DFT results

Formula, Theory, Calculated E_g(bottom layer) [eV], Calculated E_g(top layer) [eV]
monolayer LaOCl stacked on monolayer SiH, HSE06 with r²SCAN's spin-orbit shift, 2.91, 5.90
monolayer PbI2 stacked on monolayer PtTe2, HSE06 with r²SCAN's spin-orbit shift, 0.646, 2.54
HfNI on SnS, HSE06 with r²SCAN's spin-orbit shift, 2.13, 1.37
monolayer HfS2 stacked on monolayer HfNI, HSE06 with r²SCAN's spin-orbit shift, 1.37, 2.01
MgI2 on PtSSe, HSE06 with r²SCAN's spin-orbit shift, 2.11, 4.25
monolayer Mo0.5W0.5Se2 stacked on monolayer HfSe2, HSE06 with r²SCAN's spin-orbit shift, 1.13, 1.76
PdS2 on ZrS2, HSE06 with r²SCAN's spin-orbit shift, 1.98, 2.21
monolayer ZrNBr stacked on monolayer SiH, HSE06 with r²SCAN's spin-orbit shift, 2.91, 2.58
monolayer LaOI stacked on monolayer WSe2, HSE06 with r²SCAN's spin-orbit shift, 1.72, 4.50
monolayer TeO2 stacked on monolayer WSeTe, HSE06 with r²SCAN's spin-orbit shift, 1.49, 3.67
SrFI on WTeS, HSE06 with r²SCAN's spin-orbit shift, 1.65, 5.42
monolayer PtSeTe stacked on monolayer WSeTe, HSE06 with r²SCAN's spin-orbit shift, 1.49, 1.13